| Formula | Space group | Method | Bulk modulus B_0 [GPa] | observed |
|---|---|---|---|---|
| zinc-blende AlAs | F-43m | vdW-DF-cx | 71 | bulk modulus = 77 GPa (zincblende) |